Computed values

F5 Fe1 Mn1 in C2 by r²SCAN+U → largest atomic magnetic moment 4.15 μB, saturation magnetisation μ_0M_s 0.00 T, magnetic energy difference ΔE = E_other − E_FM (lowest-energy other order) -102 meV per magnetic atom
Cr1 F4 Zn1 in P2_1/c by r²SCAN+U (remark: the magnetic order is undecided) → magnetization M 0.67 μ_B/atom
FrBaSb in P4/nmm by r²SCAN+rVV10 → E_f -0.95 eV/atom
NiAs-type VS in P6_3/mmc by PBE → E_f -0.90 eV/atom; vs experimental value: formation enthalpy = -188 kJ/mol (B8, 298 K)